DFT results

r²SCAN gives tetragonal Ni₂MnGe [P4/mmm] a states at the Fermi level of 0.44 per eV per atom.
r²SCAN gives hexagonal Tb₅Ru₁₉P₁₂ [P6̄2m] a states at the Fermi level of 0.42 per eV per atom.
r2SCAN+U+rVV10 predicts that monoclinic Cr(SO₄)₂Cl [C2/m] has a states at the Fermi level of 0.36 per eV per atom.
r²SCAN predicts that Ca2Co2Rh3B4 [Fmmm] has a states at the Fermi level of 0.38 per eV per atom.
r²SCAN predicts that tetragonal Li₄NiCuGa₂ [P4̄m2] has a states at the Fermi level of 0.35 per eV per atom.
r²SCAN predicts that monoclinic Sr₃Ag₈Zn₃ [C2/m] has a states at the Fermi level of 0.38 per eV per atom.
r²SCAN gives hexagonal Ti₃Ir₃Ge₂Si [P6̄2m] a states at the Fermi level of 0.83 per eV per atom.
r²SCAN predicts that hexagonal Th₂Mn₁₂P₇ [P6̄] has a states at the Fermi level of 0.52 per eV per atom.
r²SCAN gives orthorhombic NiPd₂Te₂ [Ibam] a states at the Fermi level of 0.52 per eV per atom.
r²SCAN gives trigonal La₂RhGe₆ [P3̄m1] a states at the Fermi level of 0.30 per eV per atom.
r²SCAN predicts that monoclinic ZrCr₅P₃ [P2₁/m] has a states at the Fermi level of 0.42 per eV per atom.
r²SCAN gives tetragonal Ba₂PdPt₄Ge₃ [P4̄m2] a states at the Fermi level of 0.51 per eV per atom.
r²SCAN predicts that orthorhombic Hf₂Zn₃Ga₃ [Pmmm] has a states at the Fermi level of 0.24 per eV per atom.
r²SCAN gives cubic HfZrMnRh [F4̄3m] a states at the Fermi level of 0.30 per eV per atom.
r²SCAN gives rhombohedral Fe₃ZnC [R3̄m] a states at the Fermi level of 0.34 per eV per atom.
r²SCAN gives rhombohedral Ba₂Mg₁₂Al₅ [R3̄m] a states at the Fermi level of 0.31 per eV per atom.
r²SCAN predicts that Ba3Pd7B2 [R-3m] has a states at the Fermi level of 0.26 per eV per atom.
r²SCAN predicts that Ba6Ag5Sn [Immm] has a states at the Fermi level of 0.78 per eV per atom.
r²SCAN gives tetragonal La₂Pd₃AlGe₄ [P4̄m2] a states at the Fermi level of 0.36 per eV per atom.
r²SCAN gives CaEu2NbO6 [P21/c] a states at the Fermi level of 1.04 per eV per atom.
r²SCAN predicts that PdTi4S8 [F-43m] has a states at the Fermi level of 0.16 per eV per atom.
r2SCAN+rVV10 gives tetragonal AgCu₂SnTe₄ [I4̄2m] a states at the Fermi level of 0.45 per eV per atom.
r²SCAN predicts that Ba2RhPtSn4 [Amm2] has a states at the Fermi level of 0.41 per eV per atom.
r²SCAN gives Al5Si [Cmmm] a states at the Fermi level of 0.36 per eV per atom.